Calculated properties

Crystal & Space group & Case & Functional & Remark & Result \\
\hline
ThIr2Ge2 & P4/nmm & neutral Th vacancy, 40-atom cell, from the pure elements & DFT (r2SCAN) & - & E_f 4.8 eV \\
triclinic Cs3MnO3 & P1, no. 1 & V_Cs^{0} (5-fold site), 28-atom simulation cell & M06-SX & - & calculated largest E_g near the Fermi energy 2.738 eV; calculated E_gap (HOMO-LUMO) 2.738 eV; total spin moment per cell 1 μB; maximum atom-resolved spin moment 3.696 μB \\
monoclinic Au5Ag2In3 (001) surface & C2/c, no. 15 & film thickness 5.2 Å & DFT (r2SCAN) & - & vacuum work function 4.3 eV \\
tetragonal BeZn3Se4 (100) surface & I-42m, no. 121 & film thickness 13.8 Å & WC & - & VBM depth below vacuum 5.9 eV \\
monoclinic Sr2MgPt2Sn3 & Cm, no. 8 & Bi_Sn (site 3 of 3), site fraction 1/12 & hybrid DFT (HSE06) & - & N(E) within ~0.4 eV of E_F 0.323 states/eV per atom \\
orthorhombic CuAsSe (100) surface & Pnma, no. 62 & film thickness 17.4 Å & DFT (r2SCAN) & - & mean distance to the closest neighbouring atom 2.351 angstrom; distance between the top and bottom atomic planes of the slab 15.78 angstrom; shortest interatomic distance 2.311 angstrom \\
cubic Hf2RuRh & Fm-3m, no. 225 & H_i^{0}, 32-atom simulation cell & DFT (r2SCAN) & - & N(E) within ~0.4 eV of E_F 0.674 states/eV per atom \\
hexagonal Ti4SiC2S (11-20) surface & P-6m2, no. 187 & film thickness 4.6 Å & DFT-LDA & doubtful: it includes the strain energy of another functional's geometry & surface energy 2.7 J m-2 \\
HfZrNb2Sn2 & I4mm & - & DFT (r2SCAN) & - & N(E) within ~0.4 eV of E_F 0.547 states/eV per atom \\
Cu2GeSeTe2 & Imm2 & - & DFT (r2SCAN) & - & a-axis lattice constant 4.237 angstrom; unit-cell edge length b 12.42 angstrom; unit cell dimension c 5.706 angstrom; mass density 5.906 g/cm³; mean distance to the closest neighbouring atom 2.473 angstrom; shortest interatomic distance 2.403 angstrom \\
trigonal Cd6STe5 & P3m1, no. 156 & V_Cd^{0} (site 4 of 6), 36-atom simulation cell & DFT (r2SCAN) & doubtful & total spin moment per cell 0.429 μB; maximum atom-resolved spin moment 0.067 μB \\
orthorhombic MnFe2Ga (010) surface & Immm, no. 71 & film thickness 8.0 Å & PBEsol+DMFT & - & largest persistent d-electron local moment in the paramagnet 3.685 μB; max. instantaneous d moment 3.812 μB \\